DFT results

With PBEsol, we obtain for a sheet of Bi2Te2Se (-2% biaxial strain in its plane) an electron affinity of 4.26 eV.